DFT results

Q: What does r2SCAN meta-GGA give for a Ga atom (bonded to 4 O; 3.77 Å from the defect) at interstitial H (charge +1; as a hydroxyl; nearest metals Zn at 2.6 Å, In at 2.6 Å, In at 2.7 Å, Zn at 2.9 Å and Zn at 3.1 Å) in InGaZnO₄ in a low-density amorphous state at 5.24 g/cm³ (remark: not checked against measurements; a learned potential made the glass; without the cell's charged background, about 0.2 eV higher per unit of positive charge; with the core hole its sign may differ)?
A: The Ga 1s BE shift (initial state only) vs. mean Ga BE of the defect-free film is -0.12 eV and the Ga 1s BE shift (initial state only, same atom, defective minus pristine) is 0.05 eV.